Computed values

r²SCAN gives FeNi2Al3 [P4/mmm, tetragonal] a volume per atom of 11.8 A^3/atom. r²SCAN shifted to the HSE06 gap predicts that RbK2IrH6 [Fm-3m] has a photon energy at which the direct absorption coefficient reaches 10 μm⁻¹ of 5.86 eV, a linear absorption coefficient (direct transitions, 589 nm) of 0.00 per μm and an ideal solar conversion efficiency of a 0.5 micron thick PV cell without phonon-assisted absorption of 0.0 %.